## baddeleyite (zirconia), C atom occupying an O lattice site, charge +3, spin 1/2, on the O site with 3 Zr at a mean 2.09 Å, about C1 symmetry, nucleus: Zr with 6 O at 2.03 to 2.32 Å and 1 C at 2.48 Å, 2.48 Å from the atom with the most spin
r2SCAN on HSE06 geometries results
remark: the isotropic part is numerically unsure by about 3 MHz; the isotropic part lacks core polarization; in a test radical the isotropic part was over 25% off the all-electron value
isotropic ⁹¹Zr hyperfine coupling a: -35.2 MHz